Crystal	Space group	System	Method	Result
BaCrF₈Sr₂(110) slab	P1̄, #2	slab thickness = 3.5 Å	HISS	ionization energy 7.23 eV
LiMnPO5	P-1	-	HSE12	calculated widest gap near the Fermi level 3.352 eV; calculated gap between filled and empty levels 3.352 eV; largest spin moment on one atom 2.609 μB